DFT results

crystal & space group & system & theory & remark & highest-frequency Γ mode without LO–TO splitting [cm^-1] \\
\hline
trigonal PbCdSnSe3 & P3m1 & at the lattice parameters of PbCdSnS3 & DFT (PBEsol) & without LO-TO splitting & 183 \\